DFT results

Calculations on a freestanding (110) thin film (t = 0.67 nm) of W (space group Im-3m) (3 layers of atoms, upper face decorated with ordered oxygen adatoms (7 nm⁻²), J ∥ [1-1-1], T = 300 K) with PBEsol on rescaled r2SCAN geometries (remark: not checked against measurements) yield a Sharvin conductance per unit width with EF shifted by -0.2 eV of 8.23 G₀/nm, a Sharvin conductance per unit width with EF shifted by -0.1 eV of 8.19 G₀/nm, a Sharvin conductance per unit width with EF shifted by +0.1 eV of 8.81 G₀/nm and a Sharvin conductance per unit width with EF shifted by +0.2 eV of 9.31 G₀/nm.
With RPBE on rescaled r2SCAN geometries, we obtain for a freestanding (110) thin film (t = 0.23 nm) of tungsten silicide (WSi2) (space group I4/mmm) (1-atomic-layer slab, [1-10] transport direction, 300 K) (remark: not checked against measurements) a width-normalized ballistic conductance of 4.93 G₀/nm, a ballistic conductance per unit cross-sectional area of 1.66 ×10¹⁵ S/m², a ratio of ballistic conductance per cross-sectional area to that of the bulk of 12.5, an electrical conductivity normalized to the bulk value for the same constant relaxation time of 16.2 and a relative contribution of the majority spin channel to the total ballistic conductance of 40 %.
With RPBE on rescaled r2SCAN geometries, we obtain for a free-standing 0.51 nm thick (100) film of NiSi (space group Pnma) (8 atomic layers, both faces Si-terminated and cut 0.87 Å above the next Ni layer, 300 K, current along [001]) (remark: not checked against measurements) a Sharvin conductance per unit width with EF shifted by -0.2 eV of 6.59 G₀/nm, a Sharvin conductance per unit width with EF shifted by -0.1 eV of 6.62 G₀/nm, a Sharvin conductance per unit width with EF shifted by +0.1 eV of 4.11 G₀/nm and a Sharvin conductance per unit width with EF shifted by +0.2 eV of 4.52 G₀/nm.
Calculations on a freestanding (110) thin film (t = 1.13 nm) of molybdenum silicide (MoSi2) (space group I4/mmm) (5-monolayer film, J ∥ [1-1-1], 300 K) with RPBE on rescaled r2SCAN geometries (remark: not checked against measurements) yield a Sharvin conductance per unit width with EF shifted by -0.2 eV of 5.64 G₀/nm, a Sharvin conductance per unit width with EF shifted by -0.1 eV of 5.40 G₀/nm, a Sharvin conductance per unit width with EF shifted by +0.1 eV of 5.58 G₀/nm and a Sharvin conductance per unit width with EF shifted by +0.2 eV of 6.23 G₀/nm.
Calculations on a freestanding (0001) thin film (t = 4.97 nm) of tungsten carbide (WC) (space group P-6m2) (35 atomic layers thick, W-terminated top and bottom, current in the [11-20] direction at 300 K) with r2SCAN (remark: not checked against measurements) yield a Sharvin conductance per unit width with EF shifted by -0.2 eV of 23.7 G₀/nm, a Sharvin conductance per unit width with EF shifted by -0.1 eV of 21.3 G₀/nm, a Sharvin conductance per unit width with EF shifted by +0.1 eV of 15.6 G₀/nm and a Sharvin conductance per unit width with EF shifted by +0.2 eV of 13.8 G₀/nm.
Calculations on a freestanding (111) thin film (t = 0.66 nm) of Rh (space group Fm-3m) (3 layers of atoms, upper face decorated with ordered hydrogen adatoms (8 nm⁻²), J ∥ [1-21], T = 300 K) with RPBE on rescaled r2SCAN geometries (remark: not checked against measurements; functionals differ widely on its moments) yield a Sharvin conductance per unit width with EF shifted by -0.2 eV of 16.8 G₀/nm, a Sharvin conductance per unit width with EF shifted by -0.1 eV of 15.8 G₀/nm, a Sharvin conductance per unit width with EF shifted by +0.1 eV of 15.4 G₀/nm and a Sharvin conductance per unit width with EF shifted by +0.2 eV of 14.8 G₀/nm.
Calculations on a freestanding (110) thin film (t = 1.82 nm) of intermetallic NiAl (space group Pm-3m) (9 layers of atoms, upper face decorated with ordered hydrogen adatoms (8.6 nm⁻²), J ∥ [001], T = 300 K) with PBEsol on rescaled r2SCAN geometries (remark: not checked against measurements) yield a width-normalized ballistic conductance of 18.7 G₀/nm, a ballistic conductance per unit cross-sectional area of 0.797 ×10¹⁵ S/m², a ratio of ballistic conductance per cross-sectional area to that of the bulk of 0.802, an electrical conductivity normalized to the bulk value for the same constant relaxation time of 0.626 and a ballistic conductance normalized to the clean-film value in the same crystallographic direction of 0.795.
Calculations on a freestanding (0001) thin film (t = 1.11 nm) of molybdenum phosphide (MoP) (space group P-6m2) (7 atomic layers thick, P-terminated top and bottom, current in the [11-20] direction at 300 K) with PBEsol + non-self-consistent spin-orbit coupling on rescaled r2SCAN geometries (remark: not checked against measurements; very sensitive to the Fermi level) yield a width-normalized ballistic conductance of 4.05 G₀/nm, a ballistic conductance per unit cross-sectional area of 0.284 ×10¹⁵ S/m², a ratio of ballistic conductance per cross-sectional area to that of the bulk of 0.452 and an electrical conductivity normalized to the bulk value for the same constant relaxation time of 0.239.
Calculations on a freestanding (100) thin film (t = 0.75 nm) of intermetallic IrAl (space group Pm-3m) (5 atomic layers thick, Al-terminated top and bottom, current in the [011] direction at 300 K) with PBEsol on rescaled r2SCAN geometries (remark: not checked against measurements) yield a Sharvin conductance per unit width with EF shifted by -0.2 eV of 4.74 G₀/nm, a Sharvin conductance per unit width with EF shifted by -0.1 eV of 4.94 G₀/nm, a Sharvin conductance per unit width with EF shifted by +0.1 eV of 5.93 G₀/nm and a Sharvin conductance per unit width with EF shifted by +0.2 eV of 7.57 G₀/nm.
With RPBE on rescaled r2SCAN geometries, we obtain for a free-standing 0.27 nm thick (11-20) film of Ru (space group P63/mmc) (2 atomic layers, 300 K, current along [1-100]) (remark: not checked against measurements; functionals differ widely on its moments) a width-normalized ballistic conductance of 3.77 G₀/nm, a ballistic conductance per unit cross-sectional area of 1.07 ×10¹⁵ S/m², a ratio of ballistic conductance per cross-sectional area to that of the bulk of 0.773, an electrical conductivity normalized to the bulk value for the same constant relaxation time of 0.319 and a relative contribution of the majority spin channel to the total ballistic conductance of 35 %.
With RPBE on rescaled r2SCAN geometries, we obtain for a freestanding (100) thin film (t = 3.06 nm) of intermetallic Al3Sc (space group Pm-3m) (15 atomic layers thick, Al-terminated top and bottom, current in the [011] direction at 300 K) (remark: not checked against measurements) a width-normalized ballistic conductance of 20.7 G₀/nm, a ballistic conductance per unit cross-sectional area of 0.516 ×10¹⁵ S/m², a ratio of ballistic conductance per cross-sectional area to that of the bulk of 0.918 and an electrical conductivity normalized to the bulk value for the same constant relaxation time of 0.877.
With r2SCAN on rescaled PBEsol geometries, we obtain for a freestanding (11-20) thin film (t = 0.74 nm) of Co (space group P63/mmc) (6-monolayer film, J ∥ [0001], 300 K) (remark: not checked against measurements) a Sharvin conductance per unit width with EF shifted by -0.2 eV of 8.93 G₀/nm, a Sharvin conductance per unit width with EF shifted by -0.1 eV of 9.99 G₀/nm, a Sharvin conductance per unit width with EF shifted by +0.1 eV of 10.7 G₀/nm and a Sharvin conductance per unit width with EF shifted by +0.2 eV of 10.7 G₀/nm.
Calculations on a freestanding (001) thin film (t = 0.43 nm) of titanium silicide (TiSi2) (space group Fddd) (slab of 2 atomic planes at 300 K, current flow parallel to [1-10], indexed with a shortest and c longest) with PBEsol on rescaled r2SCAN geometries (remark: not checked against measurements) yield a width-normalized ballistic conductance of 4.77 G₀/nm, a ballistic conductance per unit cross-sectional area of 0.870 ×10¹⁵ S/m², a ratio of ballistic conductance per cross-sectional area to that of the bulk of 1.39 and an electrical conductivity normalized to the bulk value for the same constant relaxation time of 0.944.
With r2SCAN, we obtain for a freestanding (110) thin film (t = 1.09 nm) of Ir (space group Fm-3m) (8 layers of atoms, upper face decorated with ordered oxygen adatoms (9.5 nm⁻²), J ∥ [1-10], T = 300 K) (remark: not checked against measurements) a width-normalized ballistic conductance of 19.7 G₀/nm, a ballistic conductance per unit cross-sectional area of 1.40 ×10¹⁵ S/m², a ratio of ballistic conductance per cross-sectional area to that of the bulk of 0.697 and an electrical conductivity normalized to the bulk value for the same constant relaxation time of 0.418.
Calculations on a freestanding (100) thin film (t = 0.72 nm) of Cu (space group Fm-3m) (4 layers of atoms, upper face decorated with ordered hydrogen adatoms (7.8 nm⁻²), J ∥ [001], T = 300 K) with r2SCAN (remark: not checked against measurements) yield a width-normalized ballistic conductance of 5.85 G₀/nm, a ballistic conductance per unit cross-sectional area of 0.633 ×10¹⁵ S/m², a ratio of ballistic conductance per cross-sectional area to that of the bulk of 0.572, an electrical conductivity normalized to the bulk value for the same constant relaxation time of 0.364 and a ballistic conductance normalized to the clean-film value in the same crystallographic direction of 0.565.
Calculations on a free-standing 0.56 nm thick (111) film of PtAl (space group P213) (8 atomic layers, unlike faces with the top one Pt-terminated and cut 0.87 Å above the next Al layer, 300 K, current along [10-1]) with PBEsol + non-self-consistent spin-orbit coupling on rescaled r2SCAN geometries (remark: not checked against measurements) yield a width-normalized ballistic conductance of 2.79 G₀/nm, a ballistic conductance per unit cross-sectional area of 0.385 ×10¹⁵ S/m², a ratio of ballistic conductance per cross-sectional area to that of the bulk of 1.93 and an electrical conductivity normalized to the bulk value for the same constant relaxation time of 1.31.